crystal & space group & method & second-order elastic constant C$_{33}$ [GPa] & second-order elastic constant C$_{44}$ [GPa] & Voigt-Reuss-Hill Poisson ratio ν$_{VRH}$ & longitudinal sound speed in the polycrystalline material [km s⁻¹] & polycrystalline shear wave velocity [km s⁻¹] & Debye temperature (elastic) [K] \\
\hline
Hg3 Ir2 Sc3 & P$\bar{6}$2m & r2SCAN meta-GGA & 173.3 & 45.36 & 0.328 & 3.754 & 1.898 & 235.9 \\
Ba1 Bi1 K1 & P$\bar{6}$2m & AM05 & 39.78 & 13.76 & 0.262 & 2.751 & 1.563 & 148.8 \\
Ni1 Pt2 W3 & P4/mmm & DFT (PBEsol) & 491.7 & 196.4 & 0.286 & 5.201 & 2.845 & 388.6 \\
In2 Mg3 Ru2 & R$\bar{3}$m & HSE06 hybrid DFT & 168.0 & 46.29 & 0.287 & 4.809 & 2.628 & 333.7 \\
Ni3 Pd1 V2 & P4/mmm & DFT (PBEsol) & 319.6 & 121.7 & 0.342 & 6.049 & 2.962 & 434.7 \\
Nb2 P4 Si4 Ta1 W1 & I4mm & DFT (PBEsol) & 422.5 & 103.7 & 0.237 & 6.923 & 4.064 & 548.6 \\
Hf3 Sn2 Ta1 & P$\bar{3}$m1 & DFT (PBEsol) & 256.6 & 34.10 & 0.355 & 3.867 & 1.833 & 225.7 \\
Al4 Ga1 Rh1 Sc1 & P4/mmm & r2SCAN meta-GGA & 205.6 & 73.61 & 0.232 & 6.636 & 3.922 & 505.6 \\